First-principles data

We ran hybrid DFT (HSE06) on Al2Au3 (space group Pnma) and found that its theoretical E_gap is 0.00 eV.
We ran HISS on the (101) surface of BaAl2Te4 (space group P4/nbm) (13.1 Å film) and found that its theoretical E_gap is 2.69 eV.
When a sheet of MoTlOI4 (space group C2) (3 layers) is calculated with PBEsol+DMFT (remark: not the ground state), the theoretical E_gap is 0.24 eV.
When a (001)-oriented surface of CdBaO2 (space group Pnma) (17.9 Å film) is calculated with HSE03, the theoretical E_gap is 2.30 eV.
We ran MS2 on Pb4SeTeS2 (space group Cmmm) and found that its theoretical E_gap is 0.22 eV.
When a (11-20)-oriented surface of AuLaAs (space group P3m1) (8.8 Å film) is calculated with DFT-PBEsol, the theoretical E_gap is 0.00 eV.
When a (10-10)-oriented surface of Cu2Ni7 (space group P-62m) (5.9 Å film) is calculated with PBEsol+DMFT, the theoretical E_gap is 0.00 eV.
We ran WC on a (001)-oriented surface of CoPTe (space group P2_13) (11.5 Å film) (remark: doubtful: the gap is so narrow that the bands may be crossed or inverted) and found that its theoretical E_gap is 0.11 eV.